Computed values

HfN on nitride planes Al·Al·Al·Al·Al·Al·Al·Al·Al·Al·Al·Al·Al·Ga on GaN at +0% strain, In in channel plane 3 | LDA (remark: planes in order from the GaN) | 2DEG sheet density: 52.6 10¹²/cm² | mean energy barrier height: 1.35 eV | minimum buckling height of the nitride planes: 0.53 Å | depth of the 2DEG in the channel: 5.24 Å | subband level spacing ΔE_sub: 1.04 eV